Simulation summary

## Si(100)-(2×1), with one H on each dimer atom, then modified (added HCl: 3.4 per nm²), recoil ejection of Cl from the surface, kick along the outward normal to the Cl atom, which has 1 Cl-Si bond to the surface and is outermost, 1.18 nm² cell at 0 K
RPBE on r2SCAN geometries results
remark: the same calculation in r2SCAN missed its lab check on differences between elements' cohesive energies
unrelaxed removal energy of neutral Cl (all atoms fixed): 4.19 eV

## α-cristobalite SiO2(101) with 4.9 Si-CH3 per nm², recoil ejection of H from the surface, outermost H atom with 1 H-C bond to the surface, recoil along the outward surface normal, 1.63 nm² cell, 0 K
RPBE on r2SCAN geometries results
remark: not checked against measurements
unrelaxed removal energy of neutral H (all atoms fixed): 4.79 eV

## slab of Si₀.₅Ge₀.₅(100)-(2×1) with each dimer atom capped by a single H and HF subsequently added at an areal density of 2.4 nm⁻², recoil ejection of GeH2 from the surface, kick along the outward normal to the group GeH2 as a whole, which has 1 Ge-Si and 1 Ge-Ge bonds to the surface and whose Ge lies 2.98 Å below the highest atom, 1.22 nm² cell at 0 K
r2SCAN+rVV10 on r2SCAN geometries results
remark: not checked against measurements
neutral GeH₂ removal energy at frozen geometry: 4.61 eV

## rearranged form of bare β-Si3N4(0001), recoil ejection of N from the surface, kick 50° from the outward normal at a random open azimuth to the N atom, which has 2 N-Si bonds to the surface and is outermost, 1.50 nm² cell at 0 K
PBEsol on r2SCAN geometries results
remark: not checked against measurements
unrelaxed removal energy of neutral N (all atoms fixed): 8.00 eV